DFT results

2×1-reconstructed clean Si(001) surface at +1.5% biaxial in-plane strain, reaction SiH4(g) → SiH3* + H* (dissociative adsorption) at the two atoms of one dimer (bare Si and bare Si), 2.44 nm² cell by r2SCAN+rVV10 -> new Si-Si bond length in the product 2.35 Å, H–Si distance for the bond formed in the reaction, in the product 1.49 Å